compound	space group	system	theory	remark	isotropic ¹⁷⁷Hf hyperfine coupling a [MHz]	axial ¹⁷⁷Hf hyperfine coupling b (A∥ = a + 2b) [MHz]
polar orthorhombic HfO2	Pca21, No. 29	(F_O + La_Hf) complex, charge +1, spin 1/2, on the O site with 3 Hf at a mean 2.10 Å, about C1 symmetry, nucleus: Hf with 7 O at 2.02 to 2.26 Å, 2.1 Å from the atom with the most spin	DD-PBE0 on HSE06 geometries	a lower, rearranged state exists; the electron may be partly the host's own; the isotropic part lacks core polarization	-24.1	-0.83